Calculated properties

crystal & symmetry & functional & E$_{f}$ [eV per atom] \\
\hline
PbMgSe2 & P-6m2 & LDA & -0.62 \\